{"formula": "Ni2CoSe6", "sg": "C2/m", "xc": "r2SCAN+rVV10", "L* value": 77, "CIE 1976 a* coordinate": 1, "b* value": -2, "chroma C*": 2}